At the r2SCAN+rVV10 level, Ba(110) on LaB6(111) (calcium hexaboride structure) shows an ideal work of separation of 1.27 J/m², a work of adhesion W_ad (at most 2γ_metal) of 0.80 J/m², a Young's contact angle of 0 deg and a separation between the metal and substrate slabs of 2.40 Å.
According to HSE06 with r2SCAN's spin-orbit shift, a CdI₂/MoSSe heterobilayer has a calculated E_g(bottom layer) of 1.938 eV and a calculated E_g(top layer) of 3.116 eV.
According to r2SCAN+rVV10, an AgGaSe₂(110) [I4̄2d]/AgInS₂(110) [I4̄2d] junction, fit 3 (remark: this method missed its lab check) has a valence band offset ΔE_v (positive if lower in the substrate) of 0.34 eV and a conduction band offset ΔE_c (positive if lower in the substrate) of 0.36 eV.
At the r2SCAN with HSE06 band edges level, TaMoN on β-Ga2O3(010) (remark: this method failed its lab check) shows an n-type barrier height of -0.04 eV and a p-type barrier height of 4.23 eV.
According to r2SCAN with HSE06 band edges, the β-Ga₂O₃(100)–HfH₂ interface (remark: this method failed its lab check) has an n-type barrier height of -0.03 eV and a p-type barrier height of 4.22 eV.
At the r2SCAN with HSE06 band edges level, the Si(110)–Ti₃SiC₂ interface (remark: this method failed its lab check) shows an n-type barrier height of 0.44 eV and a p-type barrier height of 0.68 eV.
At the r2SCAN level, the 6H-SiC(0001̄)–ZrCr₂ interface shows a specific interfacial energy of 0.28 J/m².
According to r2SCAN+rVV10 with HSE06 band edges, Gd₂BiO₂(103) [I4/mmm] deposited on SrGd₂O₄(001) [Pnma] (remark: this method failed a lab check: a barrier's change between two metals on one substrate; 4f levels left out) has an n-type barrier height of 1.67 eV and a p-type barrier height of 3.41 eV.
At the r2SCAN with HSE06 band edges level, the Si(110)–Mo₃Si interface, with Zn segregation (remark: this method failed its lab check) shows an n-type barrier height of 0.47 eV and a p-type barrier height of 0.64 eV.
At the r2SCAN+rVV10 with HSE06 band edges level, BaMoO₃(100) [Pm3̄m] deposited on ZnSb₂O₆(100) [P4₂/mnm] (remark: this method failed a lab check: a barrier's change between two metals on one substrate) shows an n-type barrier height of -0.59 eV and a p-type barrier height of 3.40 eV.
At the r2SCAN+rVV10 with HSE06 band edges level, an AgScSe₂(101̄2) [P3̄m1]/LiO(101̄0) [P6₃/mmc] junction shows a valence band offset ΔE_v (positive if lower in the substrate) of 1.40 eV and a conduction band offset ΔE_c (positive if lower in the substrate) of -1.61 eV.
According to r2SCAN+rVV10 with HSE06 band edges, an Al(111) coating on tetragonal zirconia-type ZrO₂(001) has an n-type barrier height of 0.92 eV. When Al on ZrO2 is measured, the Schottky barrier for electrons is 1.6 eV (film, internal photoemission).